DFT results

Rb2Si4O9 (space group P63/m), gap: G0W0, wavelength: 193, thickness: 500
functional: r2SCAN with independent particles and G0W0's gap, at 193 nm
refractive index at 193 nm (for photon energies below the direct gap): 1.66
Δn at 193 nm (for hν < direct E$_{g}$): 0.023

MgZnAl$_{4}$O$_{8}$ (space group R$\bar{3}$m, no. 166), gap: G0W0, wavelength: 193, thickness: 500
functional: r2SCAN with independent particles and G0W0's gap, at 193 nm
refractive index at 193 nm (for photon energies below the direct gap): 1.78
Δn at 193 nm (for hν < direct E$_{g}$): 0.002